First-principles data

We ran r2SCAN with spin–orbit coupling on C16H24Br2N4O2S2 in P-1, no. 2 and found that its VB spin splitting is 0.00 meV, its valence-band linear Rashba/Dresselhaus spin-splitting coefficient is 0.00 eV Å, its conduction-band spin splitting is 0.00 meV and its linear spin-splitting coefficient of the conduction band is 0.00 eV Å.
When La3NiGaS7 in P63, no. 173 is calculated with r²SCAN, the cell volume per atom is 22.7 Å³ per atom.
We ran HSE06 on RbCaTiF6 in Imma, no. 74 and found that its largest magnitude of the magnetisation integrated over one Ti-centred atomic sphere is 0.70 Bohr magnetons.
We ran r²SCAN on HoMn12 in I-4m2 and found that its modulus of rigidity is 61.8 GPa, its Young's modulus (Y) is 142 GPa, its transverse contraction ratio is 0.15, its density is 6.65 g/cc, its bulk modulus (K) is 67.4 GPa and its A^U is 0.31.
When Ba3AgTl2 in Cmmm, no. 65 is calculated with r²SCAN, the absorption cross section per unit volume of a small sphere in water from 400 to 700 nm is 31 μm²/μm³ and the absorption cross section per unit volume of a small sphere in water from 700 to 1350 nm is 6.3 μm²/μm³.
When Y2Ni3AlSi4 in P-4m2, no. 115 is calculated with r²SCAN, the g(EF) is 0.31 per eV per atom.
We ran r²SCAN on Zr2CrSi2 in P4/mbm, no. 127 (remark: With all its spins parallel, the crystal lies 13 meV per spin above this order in r2SCAN, which is far less than in the model. So its spins don't follow the model, and none of these values can be relied on) and found that its average spin moment per Cr atom including induced moments is 2.64 Bohr magnetons.
We ran r2SCAN+rVV10 on Rb2NbBr5Cl in I4mm, no. 107 and found that its antiferromagnetic transition temperature is 8.9 K, its mean-field critical temperature is 22 K, its Weiss constant θ is -21 K, its bandwidth of the spin-wave dispersion is 11 meV and its maximum magnon propagation speed is 9.1 km/s.
We ran r2SCAN+U on CaNi2O4 in I41/amd and found that its cell volume per atom is 11.3 Å³ per atom.
We ran r²SCAN on Cu2Zn7Ga2 in C2/m, no. 12 and found that its enthalpy of formation is 0.01 eV per atom.
When Li3Sc3GeSe8 in R-3m, no. 166 is calculated with r²SCAN, the enthalpy of formation is -1.47 eV per atom.
When CrNi14Ga in P4/mmm, no. 123 is calculated with r²SCAN, the Cr 3d orbital occupancy per atom is 5.0, the normalized first moment of the occupied Cr 3d projected density of states about EF is -2.59 eV, the Ni 3d orbital occupancy per atom is 8.8, the normalized first moment of the occupied Ni 3d projected density of states about EF is -2.27 eV, the Ga 4s orbital occupancy per atom is 1.3 and the normalized first moment of the occupied Ga 4s projected density of states about EF is -7.93 eV.
When CsReCl4 in Ama2 is calculated with r2SCAN+rVV10, the bulk modulus K is 18 GPa.
We ran r²SCAN on BaMg2In2 in I4/mmm, no. 139 and found that its absorption cross section per unit volume of a small sphere in water from 400 to 700 nm is 20 μm²/μm³ and its absorption cross section per unit volume of a small sphere in water from 700 to 1350 nm is 6.7 μm²/μm³.
When Ca3Ce2ZrP6 in C2/m, no. 12 is calculated with r2SCAN with spin–orbit coupling, the VB spin splitting is 0.00 meV, the valence-band linear Rashba/Dresselhaus spin-splitting coefficient is 0.00 eV Å, the conduction-band spin splitting is 0.00 meV and the linear spin-splitting coefficient of the conduction band is 0.00 eV Å.
We ran r²SCAN on RaZnCm2S5 in I4/mcm, no. 140 and found that its magnitude of the Cm spin magnetic moment with spin-orbit coupling is 6.52 Bohr magnetons.
We ran r²SCAN on KVO2(HPO4) in Pbca, no. 61 and found that its E(VB) − E(VB−1) is 0.00 eV.
When Ni9AlGe2 in P4/mmm, no. 123 is calculated with r²SCAN, the ε2^inter(0.5 eV) is 29, the ε2^inter(0.75 eV) is 63, the ε2^inter(1 eV) is 80, the ε2^inter(1.25 eV) is 71, the ε2^inter(1.5 eV) is 52 and the ε2^inter(2 eV) is 27.
When Ba4LaCrTi4O15 in Cmmm, no. 65 is calculated with r2SCAN+U shifted to the HSE06 gap, the refractive index along the a axis at 589 nm is 2.37, the nb(589 nm) is 2.38 and the refractive index along the c axis at 589 nm is 2.34.
When Sc2HfZrN4 in P2/m, no. 10 is calculated with r²SCAN, the cell volume per atom is 11.6 Å³ per atom.
We ran r²SCAN on Pd9Pt2Zn in P4/mmm, no. 123 and found that its Pd 4d orbital occupancy per atom is 9.3, its normalized first moment of the occupied Pd 4d projected density of states about EF is -2.65 eV, its Pt 5d orbital occupancy per atom is 9.0, its normalized first moment of the occupied Pt 5d projected density of states about EF is -2.92 eV, its Zn 3d orbital occupancy per atom is 10 and its normalized first moment of the occupied Zn 3d projected density of states about EF is -6.94 eV.
We ran r²SCAN on TaNb2W3Mo6 in Immm, no. 71 and found that its mean Bader effective charge QB of Ta is 0.71 e, its mean Bader effective charge QB of Nb is 0.75 e, its mean Bader effective charge QB of W is -0.29 e and its mean Bader effective charge QB of Mo is -0.22 e.
When Ca(SH)Cl in C2/m, no. 12 is calculated with r2SCAN+rVV10, the cell volume per atom is 23.0 Å³ per atom.
When Rb4HgAs2 in R-3m is calculated with r2SCAN+rVV10, the hole effective mass in the ab plane is 2.2 m_e and the hole mass parallel to the c-axis is 5.5 m_e.